| Formula | Case | Functional | Minimum Sn–OH Wiberg bond order | Maximum tin–hydroxide bond order (Wiberg) |
|---|---|---|---|---|
| aqueous [Sn(OH)3]⁻ | trigonal pyramidal, singlet | ωB97M-V/SMD//B3LYP-D4 with no outer waters | 0.56 | 0.57 |